PBE predicts that scandium aluminum gallium oxide (Sc4Al3GaO12) (space group R3, #146) (remark: doubtful: it includes the strain energy of another functional's geometry) has an energy of mixing from ScAlO3 and ScGaO3 in the R32 structure of 0.076 meV/atom.